{"compound": "the reaction SiH3N(CH3)2* → N(CH3)2* + SiH3* on Si-terminated Mo3Si(110) precovered with 5.9 I per nm²", "system": "1.35 nm² cell", "method": "rev-vdW-DF2", "remark": "the layer rearranges into a higher form than its reference, and a lower one may exist", "N-Si separation at the saddle point for the dissociating bond [Å]": 2.81, "ν‡ (magnitude of the imaginary frequency, fixed slab) [cm^-1]": 50, "Bader charge on the adsorbate in the transition state (net) [e]": -0.33, "ZPE difference between transition state and initial state [eV]": -0.02}
{"compound": "reaction Ni(Me-amd)2* → Ni(Me-amd)* + Me-amd* on Al/Ni-terminated NiAl(110) precovered with 7.3 CH3 per nm²", "system": "1.64 nm² cell, Me-amd: N,N'-dimethylacetamidinate", "method": "harmonic transition-state theory on optB88-vdW//rev-vdW-DF2", "remark": "the same calculation in rev-vdW-DF2 missed its lab check on clean surfaces' barriers; any barrier to entering the layer is left out; may be too fast, as any rise to the separated fragments isn't counted", "log10 of the reactive uptake coefficient at 300 °C, excluding site blocking by the layer": -1.6}
{"compound": "a-In-Zn-O (cation ratio In:Zn = 2:1)", "system": "O atom (of a hydroxyl; neighbours In at 2.25 Å (which has 6 O), In at 2.29 Å (6 O), In at 2.30 Å (6 O); H at 0.983 Å; 0.98 Å from the defect) at interstitial H (charge +1; as a hydroxyl; nearest metals Zn at 2.4 Å, In at 2.5 Å, In at 2.6 Å, In at 2.7 Å and Zn at 2.8 Å)", "method": "r²SCAN", "remark": "not checked against measurements; a learned potential made the glass; without the cell's charged background, about 0.2 eV higher per unit of positive charge; with the core hole its sign may differ", "O 1s binding energy shift in the initial-state approximation, relative to the O mean in the pristine film [eV]": 1.07, "defect-induced initial-state shift in the O 1s binding energy of the same atom [eV]": 1.80}
{"compound": "hexagonal La2O3", "space_group": "P-3m1", "system": "N on O's site next to Sr on La's site, charge +3, spin 1/2, on the O site with 4 La at a mean 2.39 Å, about C1 symmetry, nucleus: La with 6 O at 2.34 to 2.64 Å and 1 N at 3.29 Å, 3.29 Å from the atom with the most spin", "method": "DD-PBE0 on HSE06 geometries", "remark": "the isotropic part lacks core polarization", "isotropic part of the ¹³⁹La hyperfine tensor [MHz]": 7.24, "b(¹³⁹La) (A∥ = a_iso + 2b) [MHz]": 1.85}
{"compound": "gaseous VI", "system": "name: vanadium monoiodide", "method": "binary-encounter-Bethe (BEB) theory on Hartree-Fock orbitals with an ωB97M-V threshold", "remark": "not checked against measurements; its ionization threshold is unsure", "total EI cross section (50 eV) [Å²]": 11.5, "total EI cross section (70 eV) [Å²]": 11.2, "total EI cross section (100 eV) [Å²]": 10.3, "total EI cross section (200 eV) [Å²]": 7.73, "total EI cross section (500 eV) [Å²]": 4.43, "total EI cross section (1000 eV) [Å²]": 2.67}
{"compound": "[Ni(H2PO4)3(H2O)3]⁻ dissolved in water", "system": "octahedral, triplet, ligand bound by 3 phosphoryl O, protonated at phosphoryl O ×6; ligand, in any protonation state: phosphate", "method": "ωB97M-V/SMD//B3LYP-D4 with no outer waters", "IAO charge on Ni [e]": 1.40, "average IAO charge per H2PO4 ligand [e]": -0.85, "mean IAO partial charge on the H₂O ligands [e]": 0.05, "partial charge on the most positive H atom from intrinsic atomic orbital analysis [e]": 0.440, "unpaired spin population on the Ni atom": 1.78}
{"compound": "Si(100)-(2×1):H,OH (one of each per dimer, OH at the same end of every dimer in a row)", "system": "band of the bend of SiH bonded to three Si (4 modes per cell) at the reacting site after the step O-H* + O-MoO2Cl* → (O)2MoO2* + HCl (earlier: MoO2Cl2 binds at O-H and loses Cl as HCl), simulation cell of 1.2 nm²", "method": "r²SCAN+rVV10", "remark": "the product may have lower forms", "intensity-weighted mean harmonic frequency [cm^-1]": 616, "ω_harm (D in place of H) [cm^-1]": 455}
{"compound": "α-cristobalite SiO2(101) with a surface OCH3 density of 4.9 nm⁻²", "system": "etch step (*O)3Si(OCH3) + HF(g) → (*O)2SiF(OCH3) + *OH (HF breaking the Si-O back bond), in-plane cell area of 1.63 nm²", "method": "transition-state theory on r²SCAN+rVV10", "remark": "this method missed its lab check on barriers", "log10 reaction rate (s⁻¹ per free site, from gas, 1 Torr, 25 °C)": -11.4, "log10 reaction rate (s⁻¹ per free site, from gas, 1 Torr, 250 °C)": -5.5, "log10 reaction rate (s⁻¹ per free site, from gas, 1 Torr, 600 °C)": -2.4, "common logarithm of the rate coefficient in s⁻¹ for crossing the barrier from the adsorbed state at 25 °C": -10.3, "common logarithm of the rate coefficient in s⁻¹ for crossing the barrier from the adsorbed state at 250 °C": -0.8, "common logarithm of the rate coefficient in s⁻¹ for crossing the barrier from the adsorbed state at 600 °C": 4.3}